Simulation summary

Crystal & System & Functional & Remark & Result \\
\hline
O-covered Mo(110) (0.50 ML, threefold sites, 2×1) & C atom (in C4H10N; bonded to 3 H and C; C-C 1.52 Å) of reacted Hf(NEt2)4 (split into C12H30HfN3 (on O) and C4H10N (on Mo)), coverage = 0.55/nm2 & RPBE ΔSCF on r2SCAN+rVV10 geometries & its lab check passed, but had no case like this; other products may be lower & C 1s core-level binding energy (CLBE, Fermi-level reference, aligned to one measured peak) 284.64 eV \\
(0001) face of wurtzite-structure ZnO after hydroxylation, carrying 5.6 OH bridges per nm² & surface O atom (bonded to H and Zn; accepting an H bond from N; 0.7 Å above the adsorbate-free surface's top heavy atom) beside the adsorbed product of the step OH* + N2H4 → NHNH2* + H2O, coverage = 0.92/nm2 & r2SCAN on r2SCAN+rVV10 geometries & the slab has an unscreened polarization field; the product may have lower forms & ground-state partial charge on O from Bader analysis -1.27 e; final-state Bader charge of O, including the core-hole charge -0.78 e \\